At the ωB97X-D3(BJ) level, gaseous CaF2 (name: calcium difluoride) shows a Ca–F distance (center to ligand) of 2.013 Å and a θ(F–Ca–F) of 152 degrees.
At the ωB97X-D3(BJ) level, gaseous CaF⁺ (singlet, cation of: calcium monofluoride) shows a R_Ca–F of 1.883 Å.